compound; space group; system; functional; remark; result
NH₂/NH-terminated β-Si₃N₄(0001) (6.0 NH₂ nm⁻², 6.0 NH nm⁻²); -; reaction N-H* + SiHCl3 → N-SiHCl2* + HCl (first ligand exchange), 1.50 nm² cell; r²SCAN+rVV10; -; length of the newly formed Si-N bond in the product 1.67 angstrom
amorphous Ga-Zn oxide (Ga:Zn = 1:2); -; "H atom (neighbours Ga at 1.60 Å (which has 3 O); nearest O at 2.73 and 2.73 Å) at an O vacancy holding one H (charge 0; as H on metal; the missing O was bonded to 3 Ga; nearest metals Ga at 1.7 Å, Ga at 1.9 Å, Ga at 2.3 Å, Zn at 3.4 Å and Zn at 3.7 Å)"; HSE06 on r²SCAN geometries; "a learned potential made the glass; it may ionize in a larger cell; this form is never the stable one in HSE06"; Ns↑ − Ns↓ in the atom's PAW sphere 0.021 electrons
SiO₂ in a low-density amorphous state; -; reaction Si-O + HCl → Si-Cl + H-O of one molecule with one Si-O bond, at one 1.63 Å bond picked as typical, with the attacked Si bonded to 4 O, and the leaving O to 2 Si at an angle of 127° to the bond, in the product; r²SCAN+rVV10; the glass is a bond-switching model; "Si···O separation of the attacked centre and the leaving atom 4.02 angstrom; interatomic distance from the attacked Si center to the Cl of the reacting molecule 2.05 angstrom; Cl–H distance (Cl from the molecule, H the transferred atom) 1.92 angstrom; d(O_leaving–H_transferred) 0.97 angstrom"
zinc-blende ZnSe; F-43m; B on Se's site; DD-RSH-CAM; a further charge may be stable; maximum stable charge state 3 e
Si; -; complex of a Ga substitutional and a Co interstitial (Ga_Si–Coᵢ), charge 0, spin 1, about C3v symmetry, nucleus: Si with 4 Si at 2.36 to 2.39 Å and 1 Co at 2.75 Å, 2.75 Å from the atom with the most spin, mean of 3 alike; DD-PBE0 on HSE06 geometries; -; site spin magnetisation (Voronoi-cell integration) -0.001 electrons
monoclinic Al₇BN₈; Cm; Ar interstitial (Arᵢ), an ordered alloy; G0W0 from r²SCAN + r²SCAN relaxation energies; "the carriers may be the host's own; a lower state may be missing; the host's gap may be too narrow; not converged with the cell's size; not checked against measurements"; "ε(-1/0) − Ev 4.33 eV; ε(-2/-1) − Ev 4.37 eV"
amorphous In-Ga-Zn-O (In:Ga:Zn = 3:1:1); -; "O atom (bonded to 2 In and 2 Zn; 3.86 Å from the defect) at interstitial H (charge -1; as H on metal; nearest metals Zn at 1.9 Å, In at 1.9 Å, In at 2.1 Å, In at 3.1 Å and In at 3.2 Å)"; LAK on r²SCAN geometries; "such values missed their lab check; a learned potential made the glass; usually not the lowest form at this charge; includes a lasting rearrangement of the glass"; ¹⁷O C_Q 1.50 MHz
rutile SnO₂; P4₂/mnm; Hg atom occupying a Sn lattice site (Hg_Sn), net spin 1 μB at charge -1 and 0 μB at charge -2; HSE06 + one-dimensional multiphonon theory; such values missed their lab check badly, and real capture can be far faster; "electron-capture cross section of the -1 charge state at room temperature, direct multiphonon process 3.8e-18 cm²; electron-capture cross section of the -1 charge state at 150 K, direct multiphonon process 1.8e-18 cm²; electron-capture cross section of the -1 charge state at 450 K, direct multiphonon process 4.9e-18 cm²; electron trapping coefficient at room temperature via direct multiphonon emission, trap charge state -1 prior to capture 9.4e-11 cm³/s; local Arrhenius activation energy of the electron-capture cross-section σn at about 300 K, trap charge -1 before capture 0.02 eV"
surface reaction H₂(a) → 2 H(a) on molybdenum (110) precovered with 2.3 ethylbenzene (PhEt) molecules per square nanometre; -; 1.75 nm² cell, PhEt: ethylbenzene; optB88-vdW//rev-vdW-DF2; "the same calculation in rev-vdW-DF2 missed its lab check on clean surfaces' barriers; any barrier to entering the layer is left out"; transition-state energy relative to the gas-phase reactant -0.29 eV
amorphous ternary oxide containing gallium and zinc in a mole ratio of 2 to 1; -; "O atom (neighbours Ga at 1.83 Å (which has 4 O), Ga at 1.93 Å (4 O), Ga at 2.11 Å (5 O); 1.51 Å from the defect) at an O vacancy (charge +2; the missing O was bonded to 3 Ga; nearest metals Ga at 1.9 Å, Ga at 1.9 Å, Ga at 2.1 Å, Ga at 3.2 Å and Zn at 3.5 Å)"; r²SCAN with half a core hole; "such values missed their lab check; a learned potential made the glass; includes a lasting rearrangement of the glass"; "O K-edge XANES onset shift (same atom, with defect minus without) 0.08 eV; change in oxygen K-edge X-ray absorption centroid energy from that of the same atom without the defect -0.98 eV"
non-crystalline Si₄O₅N₂; -; reaction Si-O + HBr → Si-Br + H-O of one molecule with one Si-O bond, at one 1.64 Å bond picked as typical, with the attacked Si bonded to 3 O and 1 N, and the leaving O to 2 Si at an angle of 117° to the bond; r²SCAN on r²SCAN+rVV10 geometries; "the same calculation in r2SCAN+rVV10 missed its lab check on reaction energies; a learned potential made the glass"; overall reaction energy from the free gas molecule and guest-free glass to the product (negative if downhill) 2.27 eV
silicon monovacancy near the interface of SiO₂ with the (111) face of silicon; -; 1.5 Å into the Si from interface 2, at a site bonded to 4 Si; TASK; "one site in one model; one charge is only metastable; a nearby site is lower; a lower state of another sort isn't counted; includes a wider rearrangement of the stack; the carrier is trapped on other atoms nearby; the same calculation in HSE06 missed its lab check"; Fermi energy relative to the Si VBM at which charge states -1 and -2 are equally stable 1.63 eV
amorphous In-Ga-Zn-O (In:Ga:Zn = 1:3:6); -; nearest metal to an H on metal at an O vacancy holding two H (charge +2); HSE06 on r²SCAN geometries; "such values missed their lab check; a learned potential made the glass; some sites aren't minima in HSE06; some sites include a lasting rearrangement of the glass"; "⁷¹Ga QCC magnitude (C_Q), avg. of 6 sites where the metal is Ga 19.4 MHz; smallest magnitude of the ⁷¹Ga quadrupole coupling constant C_Q over 6 sites where the metal is Ga 11.4 MHz; largest absolute ⁷¹Ga NQCC (C_Q) across 6 sites where that atom is Ga 27.7 MHz; std. dev. (1σ) of abs(C_Q) for ⁷¹Ga over 6 sites where the atom is Ga 5.3 MHz"
the gas-phase protolysis Ta(CH3)3Cl2 + HCOOH → Ta(HCOO)(CH3)3Cl + HCl; -; -; transition-state theory with Eckart tunneling on r²SCAN-D4//ωB97X-D3(BJ); the same calculation in ωB97M-V missed its lab check on rates; "decadic logarithm of the reaction rate constant in cm³ per molecule per second at 100 °C in the high-pressure limit -14.6; decadic logarithm of the reaction rate constant in cm³ per molecule per second at 200 °C in the high-pressure limit -14.6; decadic logarithm of the reaction rate constant in cm³ per molecule per second at 300 °C in the high-pressure limit -14.6; decadic logarithm of the reaction rate constant in cm³ per molecule per second at 400 °C in the high-pressure limit -14.6"
non-crystalline Al₃O₃N; -; reaction Al-O + NH3 → Al-NH2 + H-O of one molecule with one Al-O bond, at one 1.78 Å bond picked for a low transition state and for a low product, with the attacked Al bonded to 4 O and 1 N, and the leaving O to 3 Al at angles of 131° and 134° to the bond; r²SCAN+rVV10; "barely checked against measurements; a learned potential made the glass; other bonds change too; probably about 0.2 eV too low, to judge by coupled cluster on molecules; the search is unsure in glasses with a metal; the attacked bond doesn't fully break"; transition-state energy relative to the gas-phase molecule and pristine glass 1.12 eV
reaction Hf(CH3)2Cp2* + H* → Hf(CH3)Cp2* + CH4* on Hf/N-terminated HfN(100); -; -; harmonic transition-state theory on r²SCAN+rVV10//rev-vdW-DF2; "the same calculation in rev-vdW-DF2 missed its lab check on barriers; further bonds break past the saddle"; base-10 logarithm of the per-site reverse rate constant in s⁻¹ at 300 °C and unit coverages -8.1
gaseous SnCl3(hfac); -; name: trichloro(hexafluoroacetylacetonato)tin; binary-encounter-Bethe (BEB) theory on G0W0 levels//ωB97X-D3(BJ); not checked against measurements; "total EI cross section (12 eV) 0.139 Å²; total EI cross section (15 eV) 2.33 Å²; total EI cross section (20 eV) 7.55 Å²; total EI cross section (30 eV) 16.9 Å²; total EI cross section (50 eV) 26.2 Å²; total EI cross section (70 eV) 29.2 Å²"
solid La(C9H15O2)3(bipy) (C9H15O2 has SMILES CC(C)C(=O)C=C([O-])C(C)C); -; molecular crystal, space group P-1, 4 formula units per primitive cell, hypothetical packing copied from the Er analogue; rev-vdW-DF2; "this method missed its lab check on differences between like compounds; this functional's sublimation energies depend on the pseudopotentials"; "electronic sublimation energy (no vibrational corrections) 197.9 kJ/mol; sublimation enthalpy at 298 K from the static energy with a −2RT correction 193.0 kJ/mol; static sublimation energy without molecular relaxation 216.5 kJ/mol; molecular relaxation energy (gas-phase minimum minus isolated molecule at its crystal geometry) -18.6 kJ/mol"
amorphous InGaZnO4 with 6.9 OH per nm²; -; band of the O-H stretch of hydrogen-bonded OH bonded to Ga (one mode per cell) at the reacting site before the step O-HfCl3* + H2O → O-HfCl2(OH)* + HCl (earlier: HfCl4 binds at O-H and loses Cl as HCl), 1.2 nm² cell; rev-vdW-DF2; "such values missed their lab check in r2SCAN+rVV10; one small patch, and a learned potential made the glass; other bonds also changed, which the equation doesn't show"; ω_harm 3507 cm^-1
CH₃I(ads) on the mixed Mo–Si termination of tetragonal MoSi₂(110); -; -; rev-vdW-DF2; this method missed its lab check; "Ead (negative = bound) -1.04 eV; formation energy taking CH₄(g), HI(g) and H₂(g) as reference states -0.39 eV"
AlN in the flat-layer P6_3/mmc-type hexagonal structure (planarity imposed), 8.33% of cation sites occupied by Sb; -; stress-free, one quasi-random Al44Sb4N48 cell; r²SCAN+rVV10; -; "cell volume normalized per cation site 20.58 Å^3; lattice parameter ratio c/a 1.256"
the gas-phase ion-pair formation e⁻ + InH(NMe2)2 → InH(NMe2)⁻ + NMe2⁺ (rearranged) + e⁻; -; -; B2GP-PLYP-D3(BJ)//ωB97X-D3(BJ); not checked against measurements; thermochemical threshold at 0 K 6.62 eV
orthorhombic HfO₂; Pca2₁; complex of a Sc atom occupying a Hf lattice site and a missing O atom (Sc_Hf–v_O), in its lowest form at each charge; HSE06; not checked against measurements; "relaxation volume for q = +1, EF at the VBM 0.3 Å^3; relaxation volume in charge state +1 with the Fermi level at the conduction band minimum 1.8 Å^3; dE_f/dε_∥ ((001) biaxial strain, tension positive, charge state +1, EF = E_VBM) 44 meV/%; formation energy change per unit tensile strain under [100] uniaxial stress, q = +1, EF at the valence band maximum 9 meV/%"
hydrolysis of the Si–O bond in Si(OH)₃-OAl(OH)₂(H₂O) (aluminum silicate cluster model) by water in aqueous solution; -; 3 further explicit waters, in pure water, associative path; PBE0-D3(BJ)/SMD//B3LYP-D4; "this method missed its lab check; the metal has fewer neighbors than in many solids, so may react far more easily than its film; the metal may hold too few waters; forms with a further bridge, which can be much lower, were left out"; log10 of the Eyring rate constant per bond (s⁻¹) in pure water at 25 °C -1.2
monoclinic Ga₂O₃; -; complex of a Fe atom occupying a Ga lattice site and a H interstitial (Fe_Ga–Hᵢ), on the Ga site with 6 O neighbours at a mean 2.00 Å, net spin 5 μB at charge +1 and 4 μB at charge 0, in a metastable form at charge +1; r²SCAN + one-dimensional multiphonon theory with HSE06 coupling; "the host also self-traps holes; other routes probably dominate; such values missed their lab check badly, and real capture can be far faster"; σp(T = 300 K) for direct multiphonon capture of a hole at a defect of charge 0 7.9e-23 cm²
amorphous ternary oxide containing indium and gallium in a mole ratio of 1 to 1; -; "O atom (bonded to 1 In and 2 Ga; 3.97 Å from the defect) at an O vacancy holding one H (charge +1; as H on metal; the missing O was bonded to 3 In and 1 Ga; nearest metals In at 2.0 Å, In at 2.1 Å, Ga at 2.4 Å, In at 2.6 Å and In at 3.8 Å)"; r²SCAN; "such values missed their lab check; a learned potential made the glass"; "¹⁷O C_Q 4.18 MHz; quadrupole asymmetry parameter η 0.26"
HfO₂:(Y,Mo) in the polar Pca2₁ phase, on 6.25% and 3.12% of cation sites respectively; -; stress-free, one quasi-random Hf29Y2MoO64 cell, uniform polarization reversal with the polar and spacer layers swapping roles; HSE06 on r²SCAN+rVV10 geometries; "not checked against measurements; may be too low, as this method's own top may lie elsewhere; another path to the same state is lower"; polarisation switching barrier 36.8 meV per formula unit
alpha-GeSe; Pnma; Si on Se's site; r²SCAN+rVV10; -; "nearest-neighbour Si–Se distance, charge state +2 2.39 angstrom; magnitude of the Si displacement from its lattice site for defect charge +2 1.12 angstrom"
NiCp2 adsorbed on bare TiN(100); -; coverage 0.86 per nm², intact; r²SCAN+rVV10; "partly dissociated, with a bond stretched by over 18%; at best metastable, as a reacted form is lower in r2SCAN+rVV10"; "deformation energy of the substrate 0.79 eV; ΔE_def of the adsorbate 4.13 eV; adsorbate-surface interaction energy E_int at the adsorbed geometry -6.84 eV; nonlocal correlation contribution to the adsorption energy (dispersion) -0.92 eV"
dissociation of adsorbed AlH(CH₃)₂ into adsorbed AlH(CH₃) and CH₃ on Al/Cu-terminated η2-CuAl(001) (axis setting b < c < a); -; -; r²SCAN+rVV10//rev-vdW-DF2; "the same calculation in rev-vdW-DF2 missed its lab check; no saddle was found on the path"; "peak energy of the proposed reaction pathway with respect to the adsorbed reactant 0.32 eV; E_max of the proposed path vs. gas-phase reactant -1.71 eV"
cubic AlAs; F4̄3m; As on Al's site at the Al core of the perfect 60° dislocation, Burgers vector 1/2⟨110⟩, line along ⟨110⟩, glide plane (111), core structure: glide set, with a 5/7 ring and a single period, one defect per 16.1 Å of line; HSE06 on r²SCAN geometries; the same calculation in r2SCAN missed its lab check in Si; "binding energy to the dislocation (positive = attractive) at a Fermi level 0.43 eV above the VBM 2.09 eV; binding energy to the dislocation (positive = attractive) at a Fermi level 1.48 eV above the VBM 3.32 eV"
an intermediate of the gas-phase abstraction MoI4 + CH3 → MoI3 + CH3I; -; quartet, with both the old and the new bonds, off the path; ωB97M-V//ωB97X-D3(BJ); not checked against measurements; H − H(separated reactants) at 298 K -75.3 kJ/mol